Calculated properties

Formula, Space group, Case, Functional, Remark, ⁶⁹Ga isotropic hyperfine coupling [MHz], ⁶⁹Ga anisotropic hyperfine parameter b (A∥ = a + 2b) [MHz]
zinc-blende gallium monoarsenide, -, "H_i, charge 0, spin 1/2, about C3v symmetry, nucleus: Ga with 4 As at 2.44 to 2.46 Å, 5.86 Å from the atom with the most spin, mean of 3 alike", HSE06, this charge is never the stable one; the isotropic part lacks core polarization, 91.2, 2.96
wurtzite GaN, P63mc, "interstitial F next to interstitial H, charge +1, spin 1/2, about C1 symmetry, nucleus: Ga with 4 N at 1.90 to 1.94 Å, 1.9 Å from the atom with the most spin", r2SCAN on HSE06 geometries, "a lower, rearranged state exists; the isotropic part lacks core polarization; in a test radical the isotropic part was over 25% off the all-electron value", -85.6, 3.39
β-Ga2O3, C2/m, "interstitial C, charge +3, spin 1/2, about Cs symmetry, nucleus: Ga with 4 O at 1.79 to 1.96 Å, 2.68 Å from the atom with the most spin", DD-PBE0 on HSE06 geometries, this charge is never the stable one; the isotropic part lacks core polarization, 143, 7.11
monoclinic indium gallium zinc oxide (InGaZnO4), P2/m, "S_O, Ga and Zn ordered in rows, charge +1, spin 1/2, on the O site with 2 Ga and 2 Zn at a mean 2.03 Å, about Cs symmetry, nucleus: Ga with 3 O at 1.82 to 1.89 Å and 1 S at 2.25 Å, 2.25 Å from the atom with the most spin, mean of 2 alike", r2SCAN on HSE06 geometries, this charge is never the stable one; the isotropic part lacks core polarization; in a test radical the isotropic part was over 25% off the all-electron value, -36.1, -1.48